Simulation summary

Task: estimate the MACE-MPA-0 (machine-learned potential) result for Mg7V (space group Fm-3m) (remark: not the ground state).
Answer: incompressibility 41 GPa

Task: estimate the DFT (PBE) result for Si2N2O (space group Cmc21).
Answer: incompressibility 131 GPa

Q: What does DFT (PBEsol) give for TiO2 (space group #136) (at the lattice parameters of SnO2)?
A: The incompressibility is 88 GPa.
When unstrained TiO2 (rutile, P42/mnm) is measured, the bulk modulus is 215.5 GPa (adiabatic, ultrasonic).

Task: estimate the MACE-MPA-0 (machine-learned potential) result for ordered FeSe0.5S0.5 (space group #26).
Answer: incompressibility 56 GPa